Calculated properties

With r2SCAN-D4//ωB97X-D3(BJ), we obtain for gaseous RuH(PF3) (name: hydrido(trifluorophosphine)ruthenium) (remark: not checked against measurements; an electronic state is unsure) an adiabatic electron affinity of 1.33 eV and a vertical detachment energy of the anion of 2.34 eV.

With ωB97M-V//ωB97X-D3(BJ), we obtain for gaseous Hthd (name: 2,2,6,6-tetramethyl-3,5-heptanedione (enol)) (remark: more diffuse functions might bind the anion more; the ion is at best metastable; a dipole-bound anion wouldn't show in this basis) an adiabatic electron affinity of 0.00 eV.

Calculations on gaseous Mo(tBu)Cl5 (name: (tert-butyl)pentachloromolybdenum) with PBE0-D3(BJ)//ωB97X-D3(BJ) (remark: not checked against measurements; lacks the spin-orbit correction; the neutral has a lower form) yield an adiabatic EA with rearrangement of the anion of 3.99 eV.

Calculations on gaseous SiFCl2Br (name: bromodichlorofluorosilane) with r2SCAN-D4//ωB97X-D3(BJ) (remark: not checked against measurements) yield an adiabatic electron affinity of 0.98 eV and a vertical detachment energy of the anion of 2.88 eV.

Calculations on gaseous InH(OSiMe3) (name: hydrido(trimethylsiloxo)indium) with ωB97M-V//ωB97X-D3(BJ) (remark: not checked against measurements) yield an adiabatic electron affinity of 2.05 eV.

Calculations on gaseous GaMe2(NHtBu) (name: (tert-butylamido)dimethylgallium) with r2SCAN-D4//ωB97X-D3(BJ) (remark: not checked against measurements; the ion is at best metastable) yield an adiabatic electron affinity of -0.07 eV and a vertical detachment energy of the anion of 0.69 eV.

With B2GP-PLYP-D3(BJ)//ωB97X-D3(BJ), we obtain for gaseous CF3CF2CH3 (name: 1,1,1,2,2-pentafluoropropane) (remark: not checked against measurements; the ion is at best metastable) an adiabatic electron affinity with substantial bond lengthening in the anion of -0.87 eV and an E(neutral) − E(anion) at the optimised anion geometry (strongly stretched) of 2.36 eV.

With CCSD(T)//ωB97X-D3(BJ), we obtain for gaseous Si(CF3)F (name: fluoro(trifluoromethyl)silicon) an adiabatic electron affinity of 1.38 eV.

Calculations on gaseous CH3NHC(CH2)CHC(O)CH3 with ωB97M-V//ωB97X-D3(BJ) (remark: not checked against measurements) yield an adiabatic electron affinity of 1.82 eV.

Calculations on gaseous SiCl3CH2SiCl2 with ωB97M-V//ωB97X-D3(BJ) (remark: not checked against measurements) yield an adiabatic electron affinity of 2.83 eV.

Calculations on gaseous Ru(allyl) (name: (allyl)ruthenium) with PBE0-D3(BJ)//ωB97X-D3(BJ) (remark: not checked against measurements; a ground state's spin is unsure; lacks the spin-orbit correction) yield an adiabatic electron affinity of 0.39 eV.

With r2SCAN-D4//ωB97X-D3(BJ), we obtain for gaseous SnMe3(NMe2) (name: (dimethylamido)trimethyltin) (remark: not checked against measurements; the ion is at best metastable) an adiabatic electron affinity of -0.23 eV and a vertical detachment energy of the anion of 0.97 eV.

With ωB97M-V//ωB97X-D3(BJ), we obtain for gaseous Hf(SiMe3)(OMe)3 (name: trimethoxo(trimethylsilyl)hafnium) (remark: not checked against measurements; the ion is at best metastable; a dipole-bound anion wouldn't show in this basis) an adiabatic electron affinity of -0.38 eV.

Calculations on gaseous SiMe(SiMe3) (name: methyl(trimethylsilyl)silicon) with ωB97M-V//ωB97X-D3(BJ) (remark: not checked against measurements) yield an adiabatic electron affinity of 1.04 eV.

With CCSD(T)//ωB97X-D3(BJ), we obtain for gaseous HfCl(NH2)3 (name: triamidochlorohafnium) (remark: not checked against measurements; the ion is at best metastable; a dipole-bound anion wouldn't show in this basis) an adiabatic electron affinity of -0.23 eV.

Calculations on gaseous Ir(C5Me5)(C2H4)2 (name: bis(ethylene)(pentamethylcyclopentadienyl)iridium) with r2SCAN-D4//ωB97X-D3(BJ) (remark: not checked against measurements; more diffuse functions might bind the anion more; the ion is at best metastable; a dipole-bound anion wouldn't show in this basis) yield an adiabatic electron affinity of -0.48 eV.

Calculations on gaseous HfCl2(O2CH) (name: dichloro(formato)hafnium) with ωB97M-V//ωB97X-D3(BJ) (remark: not checked against measurements) yield an adiabatic electron affinity of 1.19 eV.

Calculations on gaseous GeH(tBu) (name: (tert-butyl)hydridogermanium) with ωB97M-V//ωB97X-D3(BJ) (remark: not checked against measurements) yield an adiabatic electron affinity of 0.91 eV.

Calculations on gaseous H2O2 (name: hydrogen peroxide) with r2SCAN-D4//ωB97X-D3(BJ) (remark: not checked against measurements) yield an adiabatic EA with rearrangement of the anion of 1.24 eV and a vertical detachment energy of the rearranged negative ion of 2.92 eV.

Calculations on gaseous SbH2(iPr) (name: dihydrido(isopropyl)antimony) with ωB97M-V//ωB97X-D3(BJ) (remark: not checked against measurements; the ion is at best metastable) yield an adiabatic electron affinity of -0.67 eV and a vertical detachment energy of the anion of 0.52 eV.

Calculations on gaseous Mg(O2CH)2 (name: bis(formato)magnesium) with B2GP-PLYP-D3(BJ)//ωB97X-D3(BJ) (remark: not checked against measurements; the ion is at best metastable) yield an adiabatic electron affinity of 0.06 eV and a vertical detachment energy of the anion of 0.99 eV.

With ωB97M-V//ωB97X-D3(BJ), we obtain for gaseous TaCl4(NHMe2) (name: tetrachloro(dimethylamine)tantalum) (remark: not checked against measurements) an adiabatic electron affinity of 1.58 eV.

With PBE0-D3(BJ)//ωB97X-D3(BJ), we obtain for gaseous TeMe2 (name: dimethyltellurium) (remark: not checked against measurements; the ion is at best metastable) an adiabatic electron affinity of -0.41 eV and a vertical detachment energy of the anion of 0.42 eV.

Calculations on gaseous ZrCl3(PMe3) (name: trichloro(trimethylphosphine)zirconium) with ωB97M-V//ωB97X-D3(BJ) (remark: not checked against measurements) yield an adiabatic electron affinity of 1.02 eV.

Calculations on gaseous Rh(EtCp)(cod) (name: (1,5-cyclooctadiene)(ethylcyclopentadienyl)rhodium) with B2GP-PLYP-D3(BJ)//ωB97X-D3(BJ) (remark: not checked against measurements; the ion is at best metastable) yield an adiabatic electron affinity of -0.40 eV and a vertical detachment energy of the anion of 0.20 eV.

With B2GP-PLYP-D3(BJ)//ωB97X-D3(BJ), we obtain for gaseous LiH (name: lithium hydride) (remark: more diffuse functions might bind the anion more) an adiabatic electron affinity of 0.30 eV.

With ωB97M-V//ωB97X-D3(BJ), we obtain for gaseous Si(nBu)Cl (name: butylchlorosilicon) (remark: not checked against measurements) an adiabatic electron affinity of 0.76 eV.

Calculations on gaseous TeS (name: tellurium monosulfide) with PBE0-D3(BJ)//ωB97X-D3(BJ) (remark: this method's mean absolute error is over its lab check's limit) yield an adiabatic electron affinity of 1.97 eV.

With ωB97M-V//ωB97X-D3(BJ), we obtain for gaseous TaCl3(NHMe) (name: trichloro(methylamido)tantalum) (remark: not checked against measurements; a ground state's spin is unsure; spin-contaminated) an adiabatic electron affinity of 1.34 eV.

With r2SCAN-D4//ωB97X-D3(BJ), we obtain for gaseous Ni(dmap) (name: (1-dimethylamino-2-propoxo)nickel) (remark: not checked against measurements; a ground state's spin is unsure) an adiabatic electron affinity of 0.50 eV and a vertical detachment energy of the anion of 0.69 eV.

With CCSD(T)//ωB97X-D3(BJ), we obtain for gaseous OsH3 (name: osmium trihydride) (remark: not checked against measurements; a ground state's spin is unsure) an adiabatic electron affinity of 1.18 eV and a vertical detachment energy of the anion of 2.01 eV.

With B2GP-PLYP-D3(BJ)//ωB97X-D3(BJ), we obtain for gaseous Y(MeCp)3 (name: tris(methylcyclopentadienyl)yttrium) (remark: not checked against measurements; more diffuse functions might bind the anion more) an adiabatic electron affinity of 0.25 eV and a vertical detachment energy of the anion of 0.24 eV.